First-principles data

P_1 on Cu(100)
functional: RPBE
remark: the same calculation in r2SCAN+rVV10 missed its lab check on barriers
hopping diffusion barrier in the easiest direction: 1.069 eV